Computed values

[r2SCAN+rVV10] Pca2₁ HfO2 with 6.25% Si on the cation sites, (001)-oriented film at -1% biaxial strain, single Hf30Si2O64 special quasirandom structure: effective coordination number of Si = 5.5, d_mean(Si), bond length = 1.810 Å, effective coordination number of Hf = 6.5, d_mean(Hf), bond length = 2.112 Å, effective coordination number of O = 3.1, d_mean(O), bond length = 2.078 Å